clinopyroxene CaZnGe2O6 [C2/c], In substituting for Ge, 1 in 8
functional: DFT-PBEsol
net spin moment of the cell: 1 μB
largest spin moment on one atom: 0.223 μB

thallium palladium selenide (Tl2Pd3Se4) [Fmmm], Tl-site In, 1 in 8
functional: optPBE-vdW
substitution energy: 0.3 eV

palladium zinc fluoride (PdZnF4) [I-4]
functional: PBEsol+DMFT
remark: doubtful: the run may have ended in a false, metastable or unconverged electronic or spin state
largest lasting moment of a d shell in the paramagnet: 1.842 μB
largest instantaneous moment of a d shell: 1.882 μB

intermetallic Y3Au2Ga [P4/mmm], (110)-oriented surface, 5.0 Å film
functional: DFT-HSE06
work function: 3.3 eV

potassium ruthenium oxide (KRuO3) [R-3m], Ru-site Ir, 1 in 8
functional: DFT-PBEsol
substitution energy: 1.4 eV

intermetallic Hf12ZrAl3 [P4/mmm]
functional: MGGAC
density of states within about 0.4 eV of the Fermi level: 0.926 states/eV per atom

delafossite silver indium oxide [R-3m], Ag-site Sb, 1 in 7
functional: PET-OMat-S+D3(BJ) (machine-learned potential)
substitution energy: 0.1 eV

Hf4GaSnN2 [P-6m2]
functional: mBEEF
density of states within about 0.4 eV of the Fermi level: 0.344 states/eV per atom